DFT results

crystal & theory & polaron stabilisation energy [eV] & E$_a$ (hopping) [eV] & photoionization energy of the trapped carrier [eV] \\
\hline
a hole in corundum In2O3 at strains of −1% and −1% & PBEsol+U & 0.738 & 0.420 & 2.05 \\